Simulation summary

r²SCAN+D3(BJ) predicts that In-site Lu (site 1 of 2) in γ-InSe (1 of 14 replaced) has a lattice parameter along the a axis of 4.039 angstrom, a c lattice constant of 25.50 angstrom, a mean distance between the dopant and its 4 nearest neighbours of 2.751 angstrom and a change in cell volume per atom of 1.229 %.
r²SCAN+D3(BJ) gives S-site P (site 1 of 4) in AuAsS$_{4}$ [P-1, triclinic] (1 of 24 replaced) a lattice parameter along the a axis of 5.688 angstrom, a b of 6.962 angstrom, a c lattice constant of 7.980 angstrom, a mean distance between the dopant and its 2 nearest neighbours of 2.201 angstrom and a change in cell volume per atom of -3.730 %.